Calculated properties

crystal; case; theory; remark; transition-state destabilization relative to the clean surface, both energies referenced to the gas (positive = less stable) [eV]
reaction Ru(CH3)Cp(CO)2* → Ru(CH3)Cp(CO)* + CO* on Ru(0001) precovered with 1.9 (Cp) per nm²; cell cross-section 1.59 nm^2; r2SCAN+rVV10//rev-vdW-DF2; "the same calculation in rev-vdW-DF2 missed its lab check on clean surfaces' barriers; the clean surface's value is doubtful"; 0.11